{"compound": "single Ru adatom on the Cu(111) surface whose outermost layer is one-quarter In", "method": "r2SCAN+rVV10", "remark": "functionals disagree on its spin; the added element's arrangement is assumed", "shortest adatom–Cu bond length at the global-minimum site [angstrom]": 2.45, "adatom z coordinate at its ground-state site, with the clean surface's topmost atom at z = 0 [angstrom]": 1.06, "Bader charge in the most favourable adsorption site [e]": -0.16, "abs(ms) of the adatom from Hirshfeld partitioning, lowest-energy adsorption site [Bohr magnetons]": 1.94}
{"compound": "gaseous V(OMe)", "system": "name: methoxovanadium", "method": "ωB97X-D3(BJ)", "distance between the vanadium and oxygen atoms [angstrom]": 1.804}